Calculations on Cu2GaLiS4 (space group I-4, tetragonal) with r2SCAN, from the optical spectrum yield a Drude plasma energy ħω_p of 2.83 eV. Calculations on HfN3Sc2 (space group P-3m1, trigonal) with r2SCAN, from the optical spectrum yield a Drude plasma energy ħω_p of 5.36 eV. Calculations on Be4Cu3Ni (space group I4/mmm, tetragonal) with r2SCAN, from the optical spectrum yield a Drude plasma energy ħω_p of 8.54 eV. With r2SCAN+rVV10, from the optical spectrum, we obtain for Ca2InS3 (space group P-3m1, trigonal) a Drude plasma energy ħω_p of 0.95 eV. Calculations on In3O6Sn (space group R3, rhombohedral) with r2SCAN+rVV10, from the optical spectrum yield a Drude plasma energy ħω_p of 3.46 eV. Calculations on CuLi4Si2Zn (space group P-4m2, tetragonal) with r2SCAN, from the optical spectrum yield a Drude plasma energy ħω_p of 5.48 eV. Calculations on C3Th2 (space group I-43d, cubic) with r2SCAN, from the optical spectrum yield a Drude plasma energy ħω_p of 2.23 eV. Calculations on Ag5Ba (space group P6/mmm, hexagonal) with r2SCAN, from the optical spectrum yield a Drude plasma energy ħω_p of 5.15 eV. With r2SCAN, from the optical spectrum, we obtain for O2Sb (space group P42/mnm, tetragonal) a Drude plasma energy ħω_p of 4.05 eV. Calculations on PtTe (space group P63/mmc, hexagonal) with r2SCAN+rVV10, from the optical spectrum yield a Drude plasma energy ħω_p of 7.10 eV. With r2SCAN+rVV10, from the optical spectrum, we obtain for NaSc2S3 (space group P-3m1) a Drude plasma energy ħω_p of 3.16 eV. Calculations on FN2Nb2O (space group Cmmm, orthorhombic) (wavelength: 633, thickness: 10) with PBEsol, from the optical spectrum yield a Drude plasma energy ħω_p of 4.64 eV. Calculations on Li3CaHf8Zr4N16 (space group I4/mmm) with r2SCAN, from the optical spectrum yield a Drude plasma energy ħω_p of 5.40 eV. Calculations on Ba7CsNb4O24Ta4 (space group P4mm, tetragonal) with r2SCAN, from the optical spectrum yield a Drude plasma energy ħω_p of 4.13 eV. With r2SCAN, from the optical spectrum, we obtain for Li4MgZr15N20 (space group P4/m) a Drude plasma energy ħω_p of 4.75 eV. Calculations on CaMgCoH6 (space group P4/nmm) with r2SCAN, from the optical spectrum yield a Drude plasma energy ħω_p of 2.05 eV. With r2SCAN+rVV10, from the optical spectrum, we obtain for AuIn3Pt2Sn3 (space group P3m1, trigonal) a Drude plasma energy ħω_p of 6.02 eV. Calculations on Sm4TaN5 (space group C2/m) with r2SCAN, from the optical spectrum yield a Drude plasma energy ħω_p of 4.41 eV. With r2SCAN, from the optical spectrum, we obtain for BaHf6N9Sr2 (space group P63/mmc, hexagonal) a Drude plasma energy ħω_p of 4.81 eV. Calculations on CaInO2 (space group R-3m) with r2SCAN, from the optical spectrum yield a Drude plasma energy ħω_p of 2.66 eV. With r2SCAN+rVV10, from the optical spectrum, we obtain for Zr2AlSi (space group Amm2) a Drude plasma energy ħω_p of 3.82 eV. Calculations on Hg2Nb3O10Sr2 (space group I4/mmm, tetragonal) with r2SCAN+rVV10, from the optical spectrum yield a Drude plasma energy ħω_p of 3.16 eV. Calculations on Hf2N4SrY (space group Imma, orthorhombic) with r2SCAN, from the optical spectrum yield a Drude plasma energy ħω_p of 4.79 eV. With r2SCAN, from the optical spectrum, we obtain for RaN4 (space group Pnma) a Drude plasma energy ħω_p of 2.11 eV.